Calculated properties

compound & space group & method & net spin moment [Bohr magnetons per atom] \\
\hline
CaGd$_2$ & Fd-3m, cubic & PBE & 0.00 \\
AsCTa$_2$W & Cmcm, orthorhombic & r2SCAN & 0.00 \\